{"formula": "the gas-phase reaction MoCp2 + Si(OOH)(OSiH3)3 → MoH(OOSi(OSiH3)3)Cp2", "case": "second reactant: a molecular model of a hydroperoxide; surface modeled: silica", "xc": "r2SCAN-D4//ωB97X-D3(BJ)", "remark": "not checked against measurements", "enthalpic barrier at 298 K from infinitely separated reactants along the singlet reaction path [kJ/mol]": -9.5}
{"formula": "HfO₂(001) (monoclinic, hydroxylated, bridging OH at 7.6 nm⁻²)", "case": "C atom (in C11H24N3Zr; bonded to H and 2 C; one of 4 alike) of reacted ZrCp(NMe2)3 (turned into C11H24N3Zr (with H from the slab, on Hf and O)), coverage 0.95 per nm²", "xc": "PBEsol ΔSCF on r2SCAN+rVV10 geometries", "remark": "its lab check passed, but had no case like this; other products may be lower", "C 1s core-level binding energy (CLBE, from the surface's pre-adsorption vacuum level, aligned to one measured peak) [eV]": 288.64}
{"formula": "amorphous In-Ga-Zn-O (In:Ga:Zn = 3:1:2)", "case": "In atom (with a share of the trapped electrons; neighbours O at 2.09, 2.14 and 2.19 Å; nearest metal Ga at 3.04 Å; 4.76 Å from the defect) at an O vacancy holding one H (charge -1; as H on metal; the missing O was bonded to 1 In and 2 Zn; nearest metals Zn at 1.8 Å, Zn at 2.0 Å, In at 2.1 Å, In at 3.3 Å and Ga at 3.4 Å)", "xc": "r²SCAN", "remark": "such values missed their lab check, which had only other elements; a learned potential made the glass; it may ionize in a larger cell; metals trap two of the electrons, and in HSE06 such forms are almost never as stable as charge +1", "¹¹⁵In NQCC (C_Q) [MHz]": -270, "electric-field-gradient (EFG) asymmetry η": 0.57}
{"formula": "clean Cu(111)", "case": "reaction SiCl4 → SiCl3* + Cl* (dissociative adsorption), 0.88 nm² cell", "xc": "RPBE//r2SCAN+rVV10", "remark": "r2SCAN+rVV10 missed its lab check on barriers", "activation barrier relative to the adsorbed state [eV]": 1.37, "apparent barrier referenced to separated reactants [eV]": 1.72, "reverse barrier [eV]": 1.40, "overall activation energy, largest rise from any state to a later one [eV]": 1.72}
{"formula": "HfZrO₄", "sg": "No. 7", "case": "La–La defect pair (La_Zr–La_Zr), polar orthorhombic phase, Hf and Zr in alternate (001) planes, charge -1, spin 1/2, about C1 symmetry, nucleus: Hf with 7 O at 2.00 to 2.36 Å, 2.08 Å from the atom with the most spin", "xc": "r2SCAN on HSE06 geometries", "remark": "this charge is never the stable one; the isotropic part lacks core polarization", "Hf-177 isotropic HFCC [MHz]": -19.8, "¹⁷⁷Hf anisotropic hyperfine parameter b (A∥ = a + 2b) [MHz]": -0.82}
{"formula": "amorphous indium zinc oxide with an atomic In:Zn ratio of 1:5", "case": "O atom (bonded to 1 In and 3 Zn; 2.97 Å from the defect) at an O vacancy holding two H (charge +2; as one H on metal and a hydroxyl; the missing O was bonded to 4 Zn; nearest metals Zn at 1.9 Å, Zn at 2.0 Å, Zn at 2.2 Å, Zn at 2.4 Å and Zn at 2.7 Å)", "xc": "r²SCAN", "remark": "not checked against measurements; a learned potential made the glass; without the cell's charged background, about 0.2 eV higher per unit of positive charge; with the core hole its sign may differ", "initial-state oxygen 1s core-electron binding energy minus its mean value in the film without defects [eV]": 0.01, "O 1s BE shift (initial state only, same atom, defective minus pristine) [eV]": -0.04}
{"formula": "HCOOH* → CHOH* + O* on Ru(0001) precovered with 5.9 O/nm²", "case": "1.02 nm² cell", "xc": "rev-vdW-DF2", "remark": "not checked against measurements", "Δ_rE for separately adsorbed species [eV]": 0.25}
{"formula": "amorphous In-Ga-Zn-O (In:Ga:Zn = 2:1:1)", "case": "O atom (neighbours Ga at 1.83 Å (which has 4 O), Ga at 1.95 Å (5 O), In at 2.16 Å (6 O)), defect-free, quenched sample 8, 1 eV broadening, energy scale calibrated to ZnO's measured peak", "xc": "r2SCAN with a full core hole", "remark": "such values missed their lab check; a learned potential made the glass", "O K-edge XANES onset energy at σ = 0.25 Mb [eV]": 532.00, "E_centroid (O K-edge XAS, 528–548 eV) [eV]": 538.84, "oxygen K-edge absorption peak energy (1st of 4 peaks) [eV]": 533.8, "energy of the 2nd of 4 maxima in the oxygen K-edge X-ray absorption spectrum [eV]": 536.5, "oxygen K-edge NEXAFS peak position (3rd peak out of 4) [eV]": 539.7, "X-ray absorption peak energy E_p (O K edge, 4th of 4 peaks) [eV]": 546.1}